Simulation summary

crystal & system & theory & remark & core-level O 1s binding energy (from the vacuum level of the adsorbate-free surface, calibrated to one measured line) [eV] & core-level O 1s binding-energy shift (relative to the substrate's own line) [eV] \\
\hline
low-cristobalite SiO$_{2}$ (101) facet terminated by single silanols at 4.9/nm² & O atom (in a molecule with no bond to the surface; bonded to C and Si; accepting an H bond from O) of intact adsorbed SiMe3(OEt), surface coverage 0.61 nm⁻² & PBEsol ΔSCF on r2SCAN+rVV10 geometries & its lab check passed, but had no case like this & 537.82 & -0.12 \\